Calculated properties

## Mg2Ge (P31m), neutral V_{Ge} (site 2 of 2), 27-atom cell, Ge-rich growth conditions
PBEsol results
formation energy E_f: 1.58 eV

## TaW2Mo3 (P4/mmm), Sn substituting for Ta, 1 in 4
HSE06 results
ΔE_sub: 1.32 eV

## Zr2TiGa2(100) slab (P4/mbm), t_film = 7.0 Å
r2SCAN results
magnetic moment per atom: 0.50 μB/atom

## Ti6Al2O, (0001) film, about 9 Å thick (on the ordered crystal's own axes)
PBEsol+DMFT results
max. long-lived d moment (PM state): 0.460 μ_B
largest equal-time local magnetic moment of any d shell: 1.700 μ_B
quasiparticle mass renormalization: 1.369

## BaIn2Te4(100) slab (I422), t_film = 8.5 Å
r2SCAN+D3(BJ)-ATM results
IP: 5.76 eV

## PtAg2Cu4 (R3m)
N12 results
density of states N(E) averaged over approximately EF ± 0.2 eV: 0.309 states/eV per atom

## Mg6CdZnS8 (P4/mmm), neutral Mg vacancy (site 2 of 3), 32-atom cell
TASK results
remark: doubtful: the moment doesn't fit the electron count, so bands are partly filled on this k-mesh
computed largest eigenvalue gap in the neighborhood of the Fermi level: 1.431 eV
computed energy separation between the highest filled and lowest empty states: 0.000 eV

## SrMgAu2Ge2(11-20) slab (P-3m1), t_film = 4.4 Å
PBEsol results
density of states N(E) averaged over approximately EF ± 0.2 eV: 0.372 states/eV per atom

## RuIr (P-3m1), (10-10) surface, 4.7 Å film
PBEsol results
work function Φ: 5.29 eV

## Zr7C2N5 (C2/m), neutral H_{i}, 42-atom supercell
r2SCAN+rVV10+SOC results
density of states N(E) averaged over approximately EF ± 0.4 eV: 0.276 states/eV per atom

## Hf3Ta2S3Se7 (P3m1), F substituting for S (site 2 of 3), 1 in 9
rVV10 results
ΔE_sub: -1.64 eV

## NiAg8 (I4/mmm)
BEEF-vdW results
remark: doubtful: it includes the strain energy of another functional's geometry
formation energy: 0.10 eV/atom